Calculated properties

Within N12, Zr2CuGe (space group P4/mmm) is found to have an E_f of -0.47 eV per atom.
ZrTaAg (space group No. 129) was studied in HSE06, where its E_f equals -0.04 eV per atom.
Within GGA-PBEsol, PdPtAs4 (space group No. 14) is found to have an E_f of -0.45 eV per atom.
NiAs-type beryllium telluride was studied in vdW-DF-cx, where its E_f equals 0.04 eV per atom.
Within RPA@r2SCAN, OsPdAs (space group F-43m) is found to have an E_f of 0.15 eV per atom.
loellingite iron diarsenide was studied in MACE-MPA-0 (machine-learned potential), where its E_f equals -0.26 eV per atom. Measurements on it find a formation enthalpy of -44 kJ/mol (orthorhombic).
Ag2Ga2SSe3 (space group C2) was studied in PET-OMat-S (machine-learned potential), where its E_f equals -0.47 eV per atom.
GaAlB2P4 (space group No. 6) was studied in PET-OMat-S (machine-learned potential), where its E_f equals -0.19 eV per atom.
CaMg2NP (space group P4/mmm) was studied in LDA, where its E_f equals -1.01 eV per atom.
Within r²SCAN, Co2AuCu (space group No. 123) is found to have an E_f of 0.16 eV per atom.
YAg2Si2 (space group No. 139) was studied in GGA-PBEsol, where its E_f equals -0.49 eV per atom.
Within PET-MAD-S 1.6 (machine-learned potential), Ti3Nb2Au (space group No. 123) is found to have an E_f of -0.15 eV per atom.